* the gas-phase dissociative ionization e⁻ + ReO3(OH) → ReO2(OH)⁺ + O + 2 e⁻: PBE0-D3(BJ)//ωB97X-D3(BJ) (remark: not checked against measurements) thermochemical threshold energy at 0 K 15.28 eV
* EI fragmentation Ge(NH2)2 + e⁻ → [NH2]⁺ + Ge(NH2) + 2e⁻ (gas phase): ωB97M-V//ωB97X-D3(BJ) (remark: not checked against measurements) thermochemical threshold energy at 0 K 14.70 eV
* Cl⁻ formation from gaseous TiCl2(OH) by electron-induced ion-pair dissociation, leaving TiCl(OH)⁺: B2GP-PLYP-D3(BJ)//ωB97X-D3(BJ) (remark: not checked against measurements) thermochemical threshold energy at 0 K 8.60 eV
* electron-induced dipolar dissociation of gaseous Ge(OAc)2 into Ge(OAc)⁺ and OAc⁻: PBE0-D3(BJ)//ωB97X-D3(BJ) (remark: not checked against measurements) thermochemical threshold energy at 0 K 7.75 eV